- a single N adatom on Mo(110): r²SCAN+rVV10 (remark: this method missed its lab check on barriers) adatom migration barrier for hopping in the most favorable direction 0.794 eV
- single adsorbed Ru atom on Ru(0001) surface-alloyed with Ni to 25% of the top layer: PBEsol (remark: not checked against measurements; the added element's arrangement is assumed) adatom migration barrier for hopping in the most favorable direction 0.930 eV
- isolated Ni atom on 2×1-reconstructed Si(100) with each dimer atom capped by one Cl: rev-vdW-DF2 (remark: the same calculation in r2SCAN+rVV10 missed its lab check on barriers; it lies within the top layers, so is no ordinary adatom) adatom migration barrier for hopping in the most favorable direction 1.108 eV, ΔE_hop, second easiest direction 1.138 eV
- single copper adatom on Cu(100) under a 1.5% biaxial tensile strain: r²SCAN+rVV10 (remark: not checked against measurements) adatom migration barrier for hopping in the most favorable direction 0.658 eV, E_exch, barrier for swapping with a top-layer atom 0.759 eV
- single Cl atom adsorbed on Ir(111): RPBE (remark: the same calculation in r2SCAN+rVV10 missed its lab check on barriers) adatom migration barrier for hopping in the most favorable direction 0.126 eV
- Cu monomer on W(110) with a quarter of the first-layer atoms replaced by Ir: r²SCAN+rVV10 (remark: not checked against measurements; the added element's arrangement is assumed) adatom migration barrier for hopping in the most favorable direction 0.421 eV
- single Zn atom adsorbed on Co(0001): r²SCAN+rVV10 (remark: this method missed its lab check on barriers) adatom migration barrier for hopping in the most favorable direction 0.076 eV
- single Ru atom adsorbed on Ta(110): PBEsol (remark: the same calculation in r2SCAN+rVV10 missed its lab check on barriers) adatom migration barrier for hopping in the most favorable direction 0.670 eV